Calculations on the reaction Ru(CH2CHCH2)2(cod)* → Ru(CH2CHCH2)(CH2CCH2)(cod)* + H* on Ru(0001) precovered with 7.5 CO per nm² (1.59 nm² cell, cod: 1,5-cyclooctadiene) with harmonic transition-state theory on RPBE//rev-vdW-DF2 (remark: may be too fast, as any rise to the separated fragments isn't counted; the reactant is unbound in this method, so this means little) yield a log10(k_f/s⁻¹) at 200 °C of 10.6, a log10(k_f/s⁻¹) at 300 °C of 11.1 and a log10(k_f/s⁻¹) at 400 °C of 11.4.

With harmonic transition-state theory on rev-vdW-DF2, we obtain for the reaction HCOOH* → HCO* + OH* on Ir(211) precovered with 1.6 (EtCp) per nm² (supercell area of 1.82 nm²) (remark: this method missed its lab check on clean surfaces' barriers) a log10(k_f/s⁻¹) at 200 °C of 6.8, a log10(k_f/s⁻¹) at 300 °C of 7.8, a log10(k_f/s⁻¹) at 400 °C of 8.5 and a log10 of the reverse rate constant in s⁻¹ at 300 °C, per site at unit coverages of 0.4.

Calculations on the reaction HfCp2(NH)Cl* → HfCp2Cl* + NH* on Hf/N-terminated HfN(100) with harmonic transition-state theory on r²SCAN+rVV10//rev-vdW-DF2 (remark: the same calculation in rev-vdW-DF2 missed its lab check on barriers; a lower path, on which other bonds change too, may exist; the barrier may be too low, as DFT didn't follow the whole path; the barrier may be far too high, as the path may not begin at the reactant's lowest pose) yield a log10(k_f/s⁻¹) at 200 °C of -9.2, a log10(k_f/s⁻¹) at 300 °C of -5.4, a log10(k_f/s⁻¹) at 400 °C of -2.7 and a log10 of the reverse rate constant in s⁻¹ at 300 °C, per site at unit coverages of 1.5.

With harmonic transition-state theory on r²SCAN+rVV10//rev-vdW-DF2, we obtain for SiHI₂* dissociation into SiI₂* and H* on Si-terminated Mo₃Si(110) with 4.4 preadsorbed Cl atoms per nm² (supercell area of 1.35 nm²) (remark: the same calculation in rev-vdW-DF2 missed its lab check on clean surfaces' barriers; the layer rearranges into a higher form than its reference, and a lower one may exist) a log10(k_f/s⁻¹) at 200 °C of 10.8, a log10(k_f/s⁻¹) at 300 °C of 11.3 and a log10(k_f/s⁻¹) at 400 °C of 11.6.